Calculated properties

r2SCAN, of the electrons alone, at long wavelengths run on MgHgO2 in R-3m finished: optical index n = 2.199, double refraction = 0.261